First-principles data

| crystal | space group | functional | σ_abs/V for a small spherical nanoparticle in water at λ = 400–700 nm [μm²/μm³] | σ_abs/V for a small spherical nanoparticle in water at λ = 700–1350 nm [μm²/μm³] |
|---|---|---|---|---|
| CaAg12 | I4/mmm, #139 | r2SCAN meta-GGA | 52 | 1.3 |